Calculated properties

| Formula | Space group | System | Method | Remark | N(EF) [states/(eV atom)] | per-atom energy increase over the pristine crystal [eV/atom] |
|---|---|---|---|---|---|---|
| zirconium trialuminide | No. 139 | disorder due to antisite defects, D0₂₃-type, degree of long-range order 0.00 on a scale from 0 (random) to 1 (ordered) | r2SCAN on PBEsol geometries | the lattice partly rebuilt itself on relaxing; a cell changed shape, which a film might not allow | 0.48 | 0.309 |